| compound | space group | system | functional | remark | result |
|---|---|---|---|---|---|
| hexagonal GaN | - | Sc-on-Ga substitution adjacent to a Ga monovacancy, charge -2, spin 1/2, about C1 symmetry, nucleus: N with 4 Ga at 1.95 to 1.96 Å, 2.97 Å from the atom with the most spin, the higher in isotropic coupling's size of 2 such | DD-PBE0 on HSE06 geometries | - | ¹⁴N Fermi contact hyperfine constant 4.58 MHz; ¹⁴N dipolar HFCC A_dip (A∥ = A_iso + 2A_dip) 2.10 MHz; e²Qq/h (¹⁴N) 0.05 MHz; atomic spin population (Voronoi partitioning) 0.037 electrons |
| amorphous 1:1:2 indium-gallium-zinc oxide | - | O atom (neighbours Zn at 1.92 Å (which has 4 O), Zn at 2.01 Å (3 O), Zn at 2.07 Å (4 O), Zn at 2.13 Å (4 O); 2.49 Å from the defect) at an O vacancy (charge 0; the missing O was bonded to 1 In and 3 Zn; nearest metals In at 1.6 Å, Zn at 1.8 Å, Zn at 2.3 Å, Zn at 2.4 Å and Ga at 3.6 Å), 1 eV broadening, energy scale calibrated to ZnO's measured peak | r²SCAN with a full core hole | not checked against measurements; a learned potential made the glass | O K-edge XAS peak cross-section (1st of 2 peaks) 1.37 Mb; O K-edge XANES peak height (absolute cross section, 2nd of 2 peaks) 0.52 Mb |
| gas-phase dissociative ionization e⁻ + Nb(O)H(OiPr)2 → NbH(OiPr)2 + O⁺ + 2 e⁻ | - | - | B2GP-PLYP-D3(BJ)//ωB97X-D3(BJ) | not checked against measurements | thermodynamic threshold energy at 0 K 21.49 eV |
| otherwise clean AlSb(110) | - | reaction C(CH3)3* → H* + CH2C(CH3)2(g) (β-hydride elimination; the group's β H atom goes to a surface Sb atom that is bonded to its site) at two bonded surface atoms (Al-C(CH3)3 and bare Sb), 1.61 nm² cell | r²SCAN+rVV10 | - | zero-point vibrational energy correction to the barrier height -0.21 eV; zero-point vibrational contribution to the energy of reaction to the separated products -0.17 eV |
| [Ag(C2H3O2)2(H2O)]- (solvent: water) | - | T-shaped, singlet, ligand bound by 2 carboxyl O; ligand, in any protonation state: acetate | B3LYP-D4/C-PCM with 12 explicit outer waters | - | average distance from silver to the coordinated carboxyl oxygen 2.199 Å; Ag–water bond distance (avg.) 2.596 Å; number of hydrogen bonds accepted from the solute by outer-shell water molecules 2; number of HOH···solute hydrogen bonds from the outer waters 8 |
| zinc-blende SiGe | F-43m | interstitial Cr, an ordered alloy, charge +1, spin 5/2, about Td symmetry, nucleus: Ge with 4 Si at 2.39 to 2.40 Å, 4.9 Å from the atom with the most spin, mean of 4 alike | DD-PBE0 on HSE06 geometries | the isotropic part lacks core polarization | a_iso(⁷³Ge) -2.09 MHz; b(⁷³Ge) (hyperfine tensor with A∥ = a + 2b) -0.13 MHz |
| N dangling bond (backed by two Si) with added H near the interface of Si3N4 on the polar faces of Al0.25Ga0.75N | - | 2.8 Å into the amorphous Si3N4 from interface 1, the metal face, (0001), of Al0.25Ga0.75N against Si3N4 | TASK | one site in one model; shallow levels aren't counted; a lower structure may be missing; the carrier is trapped on other atoms nearby | energetically favoured charge state with E_F at the top of the Al0.25Ga0.75N valence band 1 e; q(E_F = E_CBM), Al0.25Ga0.75N 0.00 e |
| monoclinic HfO2 | P2_1/c, no. 14 | W-on-Hf substitution adjacent to an O monovacancy, charge +2, spin 1, on the O site with 3 Hf at a mean 2.08 Å, about C1 symmetry, nucleus: Hf with 7 O at 2.04 to 2.35 Å, 3.48 Å from the atom with the most spin | DFT-HSE06 | hardly checked against measurements for such a metal; the isotropic part lacks core polarization | smallest-magnitude principal value of the ¹⁷⁷Hf hyperfine tensor 11.3 MHz; principal component of A(¹⁷⁷Hf) with the second-largest magnitude 11.8 MHz; largest-magnitude principal value of the ¹⁷⁷Hf hyperfine tensor 13.3 MHz |
| Nb2O5 (amorphous) | - | reaction Nb-O + HCl → Nb-Cl + H-O of one molecule with one Nb-O bond, at one 1.87 Å bond picked for a low product, with the attacked Nb bonded to 5 O, and the leaving O to 2 Nb at an angle of 111° to the bond, before the molecule comes | r²SCAN+rVV10 | a learned potential made the glass | net Bader charge of the niobium atom under attack 2.81 e; QTAIM charge of the leaving O atom -1.10 e |
| gas-phase reaction Nb((CH3)3CN)(N(CH3)2)3 + HI ⟶ Nb((CH3)3CNH)(N(CH3)2)3I, an addition | - | - | PBE0-D3(BJ)//ωB97X-D3(BJ) | not checked against measurements | enthalpy of reaction at 298 K -131.5 kJ/mol |
| ordered Hf0.5Zr0.5O2 | Pc, no. 7 | F-on-O substitution adjacent to a Ta-on-Hf substitution, an ordered alloy, in its lowest form at each charge | DD-r²SCAN | the pair may not be bound; not checked against measurements | V_rel (q = +2, E_F = VBM) -1.6 Å3; relaxation volume at charge +2, Fermi level at the bottom of the conduction band 2.7 Å3; strain derivative of the defect formation energy, dE_f/dε, for biaxial tension in the (001) plane, q = +2, E_F at the VBM 13 meV/%; ∂E_form/∂ε for [100] uniaxial loading with free lateral relaxation, tensile strain positive, charge +2, Fermi energy at the VBM -53 meV/% |
| clean Co(0001) | - | band of the bend of CH bonded to two C (mixed with the bend of CH bonded to two C and two Co; the highest in wavenumber of 3 such; one mode per cell) at the reacting site after the step aniline → NHPh* + H* (aniline dissociates at a bond to H), 0.8 nm² cell | r²SCAN+rVV10 | such values missed their lab check in r2SCAN+rVV10; the product may have lower forms | vibrational frequency in the harmonic approximation 988 cm-1 |
| ordered Mg0.75Cd0.25Te | P-43m, no. 215 | Y-on-Mg substitution, an ordered alloy | DD-RSH-CAM | - | shortest Y–Te separation, defect charge +1 2.94 Å; yttrium displacement from the lattice site in the +1 charge state 0.02 Å; shortest Y–Te separation, defect charge -1 2.96 Å; yttrium displacement from the lattice site in the -1 charge state 0.35 Å |
| AlN(0001) surface with three F atoms per four surface Al atoms | - | Cl atom (bonded to Si, and to Al of the surface; Cl-Si 2.09 Å, Cl-surface Al 2.38 Å) of intact adsorbed SiCl4, coverage 1.00 per nm² | PBEsol ΔSCF on r²SCAN+rVV10 geometries | not checked against measurements; the slab has an unscreened polarization field; at best metastable, as a reacted form is lower; a bond of the surface opens | chemical shift ΔE_b of the chlorine 2p3/2 binding energy relative to chlorine bonded to silicon in SiCl4 vapour 0.28 eV |
| reaction in which H2SO5 in water oxidizes the silicon–germanium bond of the SiGe model cluster SiH(GeH3)(OH)-GeH3 | - | 3 further explicit waters, etchant at 1 mol/L, its parts already together, multistep oxidation | B3LYP-D4/C-PCM | this method missed its lab check; ωB97M-V's barriers for Ge and SiGe are far above those from measured etch rates | free-energy increase ΔG at 25 °C between the two states identified by ωB97M-V as setting the barrier 68.3 kJ/mol |
| amorphous Ga-Zn oxide (Ga:Zn = 1:2) | - | O atom (bonded to 1 Ga and 3 Zn; 3.25 Å from the defect) at an O vacancy (charge 0; the missing O was bonded to 3 Ga; nearest metals Ga at 1.4 Å, Ga at 1.7 Å, Ga at 2.4 Å, Zn at 3.4 Å and Zn at 3.7 Å) | DFT-r2SCAN | such values missed their lab check; a learned potential made the glass; includes a lasting rearrangement of the glass | nuclear quadrupole coupling constant C_Q of ¹⁷O -1.99 MHz; EFG tensor asymmetry 0.22 |
| Al2SbAs | P-4m2 | Ge on Al's site, an ordered alloy | DFT-HSE06 | a further charge may be stable; this method missed its lab check | maximum stable charge state 1 e; lowest stable charge state q 0.00 e |
| hydrogen-passivated Si(100)-2×1 surface with one hydrogen atom on each dimer atom | - | etch step H2O2(g) → H2O (near the surface, with no covalent bond to it) + O (on the site's neighbour Si and a further Si), with the surface's Si-Si parted (the first reaction of H2O2 near the Si-Si back bond of (*Si)2(*SiH)SiH; biaxially strained by -2%), 1.14 nm² cell | r²SCAN+rVV10 | a structure isn't fully relaxed | ΔE_ZPE for forming the product from the separated reactants -0.02 eV |
| Zn-decorated (11-24)[1-100] symmetric tilt grain boundary in hcp Ru | - | substituting for Ru, 3.1 solute atoms per nm² | r²SCAN + Landauer transport | this method missed its lab check on pure metals' clean boundaries; may not be converged | change in specific resistance relative to the clean grain boundary -0.060 fΩ m²; RA 0.683 fΩ m²; ⟨R⟩, average electron reflection probability 54.6 %; Landauer G/A 0.7995 ×10¹⁵ S/m² |
| zinc-blende GaAs | F-43m, no. 216 | interstitial Ta atom, net spin 3 μB at charge +2 and 2 μB at charge +1 | HISS | such barriers missed their lab check, and real ones can be far lower | nonradiative electron capture barrier in the Marcus approximation, charge state +2 before capture 0.18 eV; classical hole-capture energy barrier from the crossing of the configuration-coordinate curves, initial charge +1 1.16 eV; Marcus barrier for hole capture in charge state +1 0.89 eV |
| one H2 molecule on free-standing graphene with a trivacancy | - | - | RPBE-D3(0) on r²SCAN+rVV10 geometries | r2SCAN+rVV10 missed its lab check on the few such cases measured; bonds of the sheet break open; one such state, which may not be the lowest | energy of the dissociated, chemisorbed fragments relative to the free molecule -2.64 eV |
| theta-Al2O3 | C2/m, no. 12 | N-on-O substitution adjacent to an Al monovacancy, charge -2, spin 1, on the Al site with 4 O at a mean 1.77 Å and the O site with 3 Al at a mean 1.83 Å, about Cs symmetry, nucleus: Al with 5 O at 1.84 to 2.09 Å and 1 N at 1.93 Å, 1.93 Å from the atom with the most spin, mean of 2 alike | DFT-HSE06 | the isotropic part lacks core polarization | ²⁷Al isotropic hyperfine coupling constant -10.9 MHz; b(²⁷Al) = (A_∥ − A_iso)/2 2.64 MHz |
| Co(CO)3(NO)(ads) → Co(CO)2(NO)(ads) + CO(ads) on the Si-terminated (111) surface of CoSi2 at a CO precoverage of 3.6 nm⁻² | - | 1.12 nm² cell | harmonic transition-state theory on rev-vdW-DF2 | this method missed its lab check on clean surfaces' barriers; any barrier to entering the layer is left out; may be too fast, as any rise to the separated fragments isn't counted | common logarithm of the reaction probability per surface collision from the gas phase at 300 °C, layer blocking not included -5.1 |
| amorphous InGaZnO4 with a surface OH density of 6.9 nm⁻² | - | band of the rock of SiH2 bonded to two O (mixed with the skeletal bend at SiH2 bonded to two O; one mode per cell) at the reacting site after the step O-SiH3* + H2O → O-SiH2(OH)* + H2 (earlier: SiH3(NiPr2) binds at O-H and loses NiPr2 as HNiPr2), 1.2 nm² cell | DFT-PBEsol | such values missed their lab check in r2SCAN+rVV10; one small patch, and a learned potential made the glass; the product may have lower forms | vibrational frequency in the harmonic approximation 703 cm-1 |